HfZrO4 [Pc], La on Zr's site next to Sc on Hf's site, polar orthorhombic phase, Hf and Zr in alternate (001) planes, charge -1, spin 1/2, about C1 symmetry, nucleus: Zr with 7 O at 2.03 to 2.28 Å, 2.09 Å from the atom with the most spin by r2SCAN on HSE06 geometries (remark: this charge is never the stable one) → quadrupole coupling eQVzz/h of ⁹¹Zr 38.2 MHz, net spin on the atom (in its Voronoi cell) -0.015 electrons